HfTiB4 (100) (I-4m2), 9.5 Å thick film | LDA (remark: doubtful: it includes the strain energy of another functional's geometry) | surface energy: 4.09 J/m²
Mg2YPd4Al (R-3m), (11-20) surface, 11.3 Å film | PBEsol | surface energy: 1.21 J/m²
BaMgAu2Zn (100) (I-4m2), 4.3 Å thick film | r²SCAN | surface energy: 0.75 J/m²
VPd2NiGe2 (001) (P2_1/m), 14.4 Å thick film | PBEsol | surface energy: 2.00 J/m²
Mg2PdAu8 (001) (C2/m), 18.6 Å thick film | PET-OMAD-S (machine-learned potential) | surface energy: 1.24 J/m²
Pd3Ni (100) (I4/mmm), 3.8 Å thick film | HSE03 (remark: doubtful: it includes the strain energy of another functional's geometry) | surface energy: 1.26 J/m²
Ca2LaN2 (11-20) (R-3m), 3.7 Å thick film | HISS (remark: doubtful: it includes the strain energy of another functional's geometry) | surface energy: 0.62 J/m²
SnGe4C (010) (Cm), 3.8 Å thick film | PET-OMAD-S (machine-learned potential) | surface energy: 0.74 J/m²
Mg4AgGa5 (101) (P4/mmm), 8.9 Å thick film | r²SCAN (remark: doubtful) | surface energy: 0.81 J/m²
TiNbV (110) (P4/nmm), 6.7 Å thick film | PBEsol | surface energy: 2.23 J/m²
Hf4CN3 (11-20) (P-3m1), 7.9 Å thick film | vdW-DF2 (remark: doubtful: it includes the strain energy of another functional's geometry) | surface energy: 2.41 J/m²
La6CO5 (010) (C2/m), 5.5 Å thick film | HSE06 (remark: doubtful: it includes the strain energy of another functional's geometry) | surface energy: 1.15 J/m²
BaAgVTe3 (P21/m), (100) surface, 7.8 Å film | r²SCAN | surface energy: 0.47 J/m²
La2OSe2 (Cmc21), (110) surface, 4.0 Å film | optPBE-vdW (remark: doubtful: it includes the strain energy of another functional's geometry) | surface energy: 0.75 J/m²
K2OsO2Cl4 (101) (I4/mmm), 21.7 Å thick film | LDA (remark: doubtful: it includes the strain energy of another functional's geometry) | surface energy: 0.14 J/m²
NbVO5 (010) (P2_1/m), 9.2 Å thick film | vdW-DF (remark: doubtful: it includes the strain energy of another functional's geometry) | surface energy: 0.71 J/m²
ZrPd2Ag (110) (P4/mmm), 7.3 Å thick film | PBEsol | surface energy: 1.45 J/m²
TaRhNiZn (I-4m2), (100) surface, 7.7 Å film | r²SCAN+rVV10 | surface energy: 2.71 J/m²
Ag4Sn (I4/m), (110) surface, 9.2 Å film | MS-PBEl (remark: doubtful: it includes the strain energy of another functional's geometry) | surface energy: 0.88 J/m²
AuAg2 (Immm), (100) surface, 10.0 Å film | r²SCAN | surface energy: 1.07 J/m²
Sc2Te3 (010) (C2/m), 18.2 Å thick film | HSE06 | surface energy: 0.33 J/m²
HgSb2 (110) (I4_1/amd), 6.2 Å thick film | r²SCAN+SOC (remark: doubtful: it includes the strain energy of another functional's geometry) | surface energy: 0.52 J/m²
FeCo3Ni2 (P3m1), (11-20) surface, 4.9 Å film | r²SCAN | surface energy: 2.48 J/m²
RuRh4Al5 (110) (P4/mmm), 4.2 Å thick film | HSE06 (remark: doubtful: it includes the strain energy of another functional's geometry) | surface energy: 2.41 J/m²